First-principles data

Formula	Case	Theory	Remark	Total EI cross section (12 eV) [Å²]	Total EI cross section (15 eV) [Å²]	Total EI cross section (20 eV) [Å²]	Total EI cross section (30 eV) [Å²]	Total EI cross section (50 eV) [Å²]	Total EI cross section (70 eV) [Å²]
gaseous SnO2	name: tin dioxide	binary-encounter-Bethe (BEB) theory on Hartree-Fock orbitals with an ωB97M-V threshold	not checked against measurements	0.137	0.832	2.31	4.31	6.01	6.49
gaseous IrOCl	name: chlorooxoiridium	binary-encounter-Bethe (BEB) theory on Hartree-Fock orbitals with an ωB97M-V threshold	not checked against measurements; Hartree-Fock's electronic state may differ from DFT's	0.199	0.843	2.76	5.59	8.07	8.74
gaseous RhOBr2	name: dibromooxorhodium	binary-encounter-Bethe (BEB) theory on Hartree-Fock orbitals with an ωB97M-V threshold	not checked against measurements; Hartree-Fock's electronic state may differ from DFT's	0.287	1.93	4.83	8.75	11.9	12.6
gaseous Cu(OH)2	name: dihydroxocopper	binary-encounter-Bethe (BEB) theory on Hartree-Fock orbitals with an ωB97M-V threshold	not checked against measurements; its ionization threshold is unsure; Hartree-Fock's electronic state may differ from DFT's	0.0952	0.561	1.66	3.56	5.47	6.20
gaseous EtOH	name: ethanol	binary-encounter-Bethe (BEB) theory on Hartree-Fock orbitals with an ωB97M-V threshold	not checked against measurements	0.122	0.547	1.96	4.37	6.59	7.22
gaseous EtPO3H2	name: ethylphosphonic acid	binary-encounter-Bethe (BEB) theory on Hartree-Fock orbitals with an ωB97M-V threshold	not checked against measurements	0.0984	0.646	2.82	6.84	10.7	12.0
gaseous B2Cl4	name: diboron tetrachloride	binary-encounter-Bethe (BEB) theory on Hartree-Fock orbitals with an ωB97M-V threshold	not checked against measurements	0.158	1.33	4.84	9.90	14.1	14.9
gaseous PO2I	name: iododioxophosphorus	binary-encounter-Bethe (BEB) theory on Hartree-Fock orbitals with an ωB97M-V threshold	not checked against measurements	0.169	1.09	3.04	5.99	8.46	9.06
gaseous Si(SiMe3)F3	name: trifluoro(trimethylsilyl)silane	binary-encounter-Bethe (BEB) theory on Hartree-Fock orbitals with an ωB97M-V threshold	not checked against measurements	0.185	1.01	3.90	9.32	14.3	15.7
gaseous InBr3(thf)	name: tribromo(tetrahydrofuran)indium	binary-encounter-Bethe (BEB) theory on Hartree-Fock orbitals with an ωB97M-V threshold	not checked against measurements	1.27	4.69	10.6	18.4	24.8	26.0
gaseous IF4	name: iodine tetrafluoride	binary-encounter-Bethe (BEB) theory on Hartree-Fock orbitals with an ωB97M-V threshold	not checked against measurements	0.0166	0.148	0.720	2.89	5.45	6.58
gaseous CuH(hfac)	name: (hexafluoroacetylacetonato)hydridocopper	binary-encounter-Bethe (BEB) theory on Hartree-Fock orbitals with an ωB97M-V threshold	not checked against measurements; Hartree-Fock's electronic state may differ from DFT's	0.270	0.960	2.62	7.47	13.4	16.0
gaseous SiCl2(OH)2	name: dichlorodihydroxysilane	binary-encounter-Bethe (BEB) theory on Hartree-Fock orbitals with an ωB97M-V threshold	not checked against measurements	0.0307	0.760	3.11	6.87	10.3	11.2
gaseous GeCl3I	name: trichloroiodogermane	binary-encounter-Bethe (BEB) theory on Hartree-Fock orbitals with an ωB97M-V threshold	not checked against measurements	0.663	2.62	6.86	12.2	16.1	16.5
gaseous tfac	name: the neutral radical of the trifluoroacetylacetonato ligand	binary-encounter-Bethe (BEB) theory on Hartree-Fock orbitals with an ωB97M-V threshold	not checked against measurements	0.0686	0.453	2.06	6.22	10.9	12.8
gaseous SiOBr2	name: dibromooxosilicon	binary-encounter-Bethe (BEB) theory on Hartree-Fock orbitals with an ωB97M-V threshold	not checked against measurements	0.128	1.23	3.92	7.48	10.3	10.9
gaseous TaCpCl4	name: tetrachloro(cyclopentadienyl)tantalum	binary-encounter-Bethe (BEB) theory on Hartree-Fock orbitals with an ωB97M-V threshold	not checked against measurements; Hartree-Fock's electronic state may differ from DFT's	0.730	3.45	9.39	17.7	24.5	25.9
gaseous AlH2F	name: fluorodihydridoaluminium	binary-encounter-Bethe (BEB) theory on Hartree-Fock orbitals with an ωB97M-V threshold	not checked against measurements	0.0455	0.472	1.49	3.01	4.15	4.40
gaseous IrFCl3	name: trichlorofluoroiridium	binary-encounter-Bethe (BEB) theory on Hartree-Fock orbitals with an ωB97M-V threshold	not checked against measurements; its ionization threshold is unsure; Hartree-Fock's electronic state may differ from DFT's	0.0613	0.866	3.67	8.13	12.2	13.2
gaseous NCl	name: nitrogen monochloride	binary-encounter-Bethe (BEB) theory on Hartree-Fock orbitals with an ωB97M-V threshold	not checked against measurements	0.0845	0.443	1.39	2.87	4.18	4.52
gaseous ZrO(OH)2	name: dihydroxooxozirconium	binary-encounter-Bethe (BEB) theory on Hartree-Fock orbitals with an ωB97M-V threshold	not checked against measurements; Hartree-Fock's electronic state may differ from DFT's	0.256	1.16	3.04	5.78	8.30	9.18
gaseous InCl2(OEt)	name: dichloro(ethoxo)indium	binary-encounter-Bethe (BEB) theory on Hartree-Fock orbitals with an ωB97M-V threshold	not checked against measurements	0.337	1.79	5.40	10.5	15.1	16.2
gaseous RuMeF3	name: trifluoro(methyl)ruthenium	binary-encounter-Bethe (BEB) theory on Hartree-Fock orbitals with an ωB97M-V threshold	not checked against measurements; Hartree-Fock's electronic state may differ from DFT's; a ground state's spin is unsure	0.0569	0.213	1.42	4.40	7.55	8.80
gaseous MnOCl2	name: dichlorooxomanganese	binary-encounter-Bethe (BEB) theory on Hartree-Fock orbitals with an ωB97M-V threshold	not checked against measurements; its ionization threshold is unsure; Hartree-Fock's electronic state may differ from DFT's	0.0512	0.904	3.09	6.19	8.93	9.63